Calculated properties

Formula  Symmetry  Method  D(E) averaged from about 0.2 eV below to about 0.2 eV above E_F [states/eV per atom]
Ti3CuRh2  No. 123  DFT-LDA  1.123